HSE gives N-on-O substitutional defect near the amorphous HfO2/amorphous In2O3 heterointerface (2.3 Å into the amorphous In2O3 from interface 1) (remark: one site in one model; shallow levels aren't counted; includes a wider rearrangement of the stack; its depth differs with its charge) a stable charge state at the VBM of amorphous In2O3 of 7 e and a charge state of lowest formation energy at the conduction band minimum of amorphous In2O3 of 2 e.